First-principles data

r²SCAN+U predicts that tetragonal CaFeO2 in P-421m has a formation energy of -2.35 eV/atom.